180° domain wall on (010) in polar orthorhombic (Pca21) ZrO$_{2}$, with the tetragonal pattern kept and the polar layers shifted by half a cell, strained across the polar axis by +3% along a and 0% along b by HSE06 on r2SCAN+rVV10 geometries (remark: not checked against measurements; no true barrier, as the top lies below an end in this method) -> E$_{m}$ of the whole wall for one step, with O retained in its cation tetrahedron -20.7 mJ/m²